r2SCAN gives Sr2PtZn3Ge4 [P-4m2] an electrons per atom (filled shells, Ge 4p) of 3.5 and a band centre from the Fermi level (filled shells, Ge 4p) of -3.00 eV.
r2SCAN predicts that La4RuAl [C2/c, no. 15] has an electrons per atom (filled shells, Al 3p) of 2.1 and a band centre from the Fermi level (filled shells, Al 3p) of -1.21 eV.